Formula, Symmetry, Case, Method, Remark, Result
AlB2-type ZrB2, P6/mmm, -, WC, -, D(E) averaged from about 0.2 eV below to about 0.2 eV above EF 0.109 states/eV per atom
CrB-type YGe, -, -, optB88-vdW, -, D(E) averaged from about 0.2 eV below to about 0.2 eV above EF 0.533 states/eV per atom; mean Fermi velocity ⟨vF⟩ 4.525 10⁵ m/s
LaAgPb2Al, I-4m2, -, WC, -, D(E) averaged from about 0.2 eV below to about 0.2 eV above EF 0.396 states/eV per atom
Ca4CuO5, I4/m, -, DFT-PBEsol, -, D(E) averaged from about 0.2 eV below to about 0.2 eV above EF 0.333 states/eV per atom; degree of spin polarisation around EF -95.58 %; maximum site-projected spin moment 0.565 Bohr magnetons
Nb3CoNi2Si3 (niobium cobalt nickel silicide), P3m1, in the unit cell of V3CoNi2Si3, DFT-r2SCAN, -, D(E) averaged from about 0.2 eV below to about 0.2 eV above EF 0.383 states/eV per atom
TiCo4Al3, P4/mmm, -, vdW-DF3-opt1, -, D(E) averaged from about 0.2 eV below to about 0.2 eV above EF 0.617 states/eV per atom
Nb-Ag compound NbAg3, P4/nmm, -1.5% uniaxial deformation along [001], r2SCAN-L, -, D(E) averaged from about 0.2 eV below to about 0.2 eV above EF 0.454 states/eV per atom
WMo2Te6 (tungsten molybdenum telluride), C2/m, -, DFT-HSE06, "doubtful: the average over energy may be far from the value at the Fermi level itself, and can even change the other way", D(E) averaged from about 0.2 eV below to about 0.2 eV above EF 0.417 states/eV per atom
Lu-Pb compound Lu3Pb7, Cmmm, -, DFT-r2SCAN, -, D(E) averaged from about 0.2 eV below to about 0.2 eV above EF 0.442 states/eV per atom; modulus of rigidity (Hill average) 18.65 GPa; VRH-averaged elastic modulus E 50.39 GPa; Poisson's ratio νH in the Hill approximation 0.351; longitudinal sound speed in the polycrystalline material 2.617 km/s; shear sound speed (polycrystalline) 1.254 km/s
TaWMo4RuIr, Pmm2, -, WC, -, D(E) averaged from about 0.2 eV below to about 0.2 eV above EF 1.109 states/eV per atom
Sr2Zn4GeSi3, P-4m2, biaxially strained by -1% in the (001) plane, rSCAN, -, D(E) averaged from about 0.2 eV below to about 0.2 eV above EF 0.181 states/eV per atom
LaMn2GeSi, I4mm, biaxially strained by +1.5% in the (001) plane, PBEsol+SOC, -, D(E) averaged from about 0.2 eV below to about 0.2 eV above EF 0.633 states/eV per atom; maximum site-projected spin moment 1.907 Bohr magnetons; highest atom-resolved orbital moment mL in absolute value 0.029 Bohr magnetons
TiTa2GeC4, R3m, -, DFT-r2SCAN, -, D(E) averaged from about 0.2 eV below to about 0.2 eV above EF 0.158 states/eV per atom
Co-Ni-Cu compound Co4Ni3Cu, P2/m, -, optPBE-vdW, -, D(E) averaged from about 0.2 eV below to about 0.2 eV above EF 1.065 states/eV per atom; degree of spin polarisation around EF -70.60 %; maximum site-projected spin moment 1.664 Bohr magnetons
TaNbCo2Si4, P-4m2, -, WC, -, D(E) averaged from about 0.2 eV below to about 0.2 eV above EF 0.779 states/eV per atom
InSbTe2, R3m, -, DFT-HSE06, -, D(E) averaged from about 0.2 eV below to about 0.2 eV above EF 0.035 states/eV per atom